Computed values

[SevenNet-0 (machine-learned potential)] SiGa (space group P6_3mc) (remark: doubtful: it relaxed to a cell whose proportions differ from the given one's by over 8%): ΔEf = 0.13 eV per atom
[PBE] Sr2Zr2SSe5 (space group Amm2): ΔEf = -1.51 eV per atom
[LDA] rhombohedral CdTiO3 (remark: doubtful: it includes the strain energy of another functional's geometry): ΔEf = -2.57 eV per atom [experimental value: formation enthalpy -1186.6 kJ/mol, or -2.4597 eV/atom (hexagonal, 298 K)]
[revTPSS] Pb2CaMoO6 (space group Fm-3m): ΔEf = -1.79 eV per atom
[WC] ScVNb2O8 (space group C222) (remark: doubtful: it includes the strain energy of another functional's geometry): ΔEf = -2.88 eV per atom
[PBE] Sc2AuZnGe2 (space group Pmm2) (remark: doubtful: it includes the strain energy of another functional's geometry): ΔEf = -0.57 eV per atom
[PBE] TiTaNb3Ru5 (space group Pm): ΔEf = -0.38 eV per atom
[PBEsol] ScYN2 (space group P4/mmm): ΔEf = -1.90 eV per atom
[PBE] RbLiBi2O4 (space group C2): ΔEf = -1.36 eV per atom
[PBE] HfTaTi6Si8 (space group Pmm2) (remark: doubtful: it includes the strain energy of another functional's geometry): ΔEf = -0.47 eV per atom
[PBE] ErZr2V3Si6 (space group Immm): ΔEf = -0.62 eV per atom
[r2SCAN] MnPtTe2 (space group P-3m1) (remark: doubtful: it includes the strain energy of another functional's geometry): ΔEf = -0.29 eV per atom